Compound  Space group  Method  Remark  K0 [GPa]
V2Ag3Zn intermetallic  P4/mmm  GGA-PBEsol  not the ground state; doubtful  146
Y2GeO5  Cmc21  GGA-PBEsol  -  91
Fe2CoPt6Ni3 intermetallic  C2/m  SevenNet-0 (machine-learned potential)  -  206
Zr2TiCo6Ge3 (zirconium titanium cobalt germanide)  Immm  PET-OMat-S (machine-learned potential)  -  167
Sc3Cu2Zn3 intermetallic  P-62m  PET-OMAD-S (machine-learned potential)  -  85
ZnMg3SeTe2S  Pm  PET-MAD-S 1.6 (machine-learned potential)  -  45
HfTiMoZn intermetallic  P4mm  PET-OMat-S (machine-learned potential)  -  119
SrGeBr6  Fm-3m  BEEF-vdW  -  17
W3Mo3Al2C4 (tungsten molybdenum aluminum carbide)  P-3m1  PET-OMat-S (machine-learned potential)  -  218
CaGa3 intermetallic  Pm-3m  PET-OMat-S (machine-learned potential)  -  38
cubic inverse perovskite Ba3SnN  -  GGA-PBEsol  -  37
AgCu2Ti intermetallic  I-4m2  GGA-PBEsol  -  147
ordered NiTe0.25S0.75  Pm  rVV10  -  45
YNi2Zn4 intermetallic  I4/mmm  GGA-PBEsol  -  122
Nb4Pt intermetallic  I4/m  GGA-PBEsol  -  209
LaYRhCu intermetallic  Amm2  PET-OMat-S (machine-learned potential)  -  69